Fe5Ni2PdPt2 (110) surface (P4/mmm, #123), 5.6 Å thick film / PBEsol / surface formation energy: 2.4 J/m^2
Nb2Ta6Ti (0001) surface (P-3m1, #164), 17.0 Å thick film / HSE06 (remark: doubtful: it includes the strain energy of another functional's geometry) / surface formation energy: 2.9 J/m^2
CaHf4Zn5 (110) surface (P4/mmm, #123), 4.7 Å thick film / PET-OMAD-S (machine-learned potential) / surface formation energy: 1.5 J/m^2
In5Sr (11-20) surface (P6/mmm, #191), 10.3 Å thick film / HISS (remark: doubtful: it includes the strain energy of another functional's geometry) / surface formation energy: 0.6 J/m^2